{"compound": "Ge2As2Te5", "space_group": "P-3m1", "system": "Be substituting for As, 1 in 8", "method": "hybrid DFT (HSE06)", "remark": "doubtful: it includes the strain energy of another functional's geometry", "substitution energy [eV]": -0.22}
{"compound": "Cu3In", "space_group": "#194", "system": "mercury dopant on an indium site (Hg_In), 1/6 substitution", "method": "MACE-MPA-0 (machine-learned potential)", "substitution energy [eV]": 0.48}
{"compound": "In2AlN3", "space_group": "#156", "system": "carbon dopant on a nitrogen site (C_N) (site 2 of 6), 1/18 substitution", "method": "MACE-MPA-0 (machine-learned potential)", "substitution energy [eV]": 1.92}
{"compound": "L12-ordered Au3Cu", "system": "hafnium dopant on a copper site (Hf_Cu), 1/8 substitution", "method": "DFT (PBEsol)", "substitution energy [eV]": -1.39}